{"formula": "K2Na3AuO4", "sg": "C2/m", "case": "neutral K self-interstitial, 30-atom cell", "xc": "r2SCAN+D3(BJ)-ATM", "total magnetic moment per cell [Bohr magnetons]": 1, "maximum atom-resolved spin moment [Bohr magnetons]": 0.418}
{"formula": "La3BiO6", "sg": "R-3", "case": "Sr substituting for La, 1 in 12", "xc": "DFT-r2SCAN", "total magnetic moment per cell [Bohr magnetons]": 1, "maximum atom-resolved spin moment [Bohr magnetons]": 0.135}
{"formula": "MnCrF5", "sg": "C2/c", "case": "Al substituting for Mn, 1 in 4", "xc": "DFT-PBEsol", "total magnetic moment per cell [Bohr magnetons]": 28, "maximum atom-resolved spin moment [Bohr magnetons]": 4.189}
{"formula": "ZnAl2Se3Te", "sg": "P1", "case": "Cu substitutional on Zn, 1 in 5", "xc": "DFT-PBEsol", "remark": "doubtful: the moment doesn't fit the electron count, so bands are partly filled on this k-mesh", "total magnetic moment per cell [Bohr magnetons]": 0.815, "maximum atom-resolved spin moment [Bohr magnetons]": 0.157}